compound & space group & system & theory & remark & result \\
\hline
tetragonal Se$_2$Te & P4$_3$2$_1$2, No. 96 & under biaxial strain of +1% in the (110) plane & HSE03 & doubtful: the step to a band edge, which was taken from another method's bands, may not hold here & calculated bandgap 0.97 eV \\
hexagonal iron thallium telluride (Fe$_3$TlTe$_3$) & P6$_3$/m, No. 176 & under uniaxial strain of +2.4% in the [0001] direction, other dimensions fixed & PBE & - & DOS within ~0.4 eV of E$_F$ 0.641 states/eV per atom; DOS spin polarization near E$_F$ 36.13 %; maximum site-projected spin moment 2.194 μ_B; strain-induced change in total energy 2.706 meV per atom; uniaxial stress σ (positive in tension) 1.716 GPa \\
GeSi5 & P3m1 & - & PET-OMat-S (machine-learned potential) & - & lowest optical-branch frequency at the BZ center (negative for an imaginary mode) 87.42 cm-1 \\
monoclinic HfMg$_2$O$_6$Si & Cc, No. 9 & - & WC & doubtful & orientationally averaged effective hole mass (harmonic average) 2.859 mₑ \\